DFT results

Crystal  Space group  Case  Theory  Result
InCuSn2  P-6m2  -  PET-OMat-S (machine-learned potential)  formation energy per atom 0.04 eV atom⁻¹
SiGe  P6₃/mmc  -  PBEsol  average volume per atom 17.7 Å³ per atom
Pt₄Zn₃Ga₃  P2/m  -  PBE  shortest Pt–X distance (X in the first shell) 2.498 Å; longest Pt bond length in the first coordination shell 3.069 Å
AlCo2Ni  P21/m  on the lattice of IrCo2Ni  PBEsol  density of states within about 0.2 eV of the Fermi energy 0.914 states/eV per atom; spin polarization near the Fermi level -40.07 %; highest spin moment of any atom 1.364 μB